First-principles data

We ran HSE06 on Cu2InGaTe2Se2 (space group C2) and found that its computed band gap is 0.98 eV.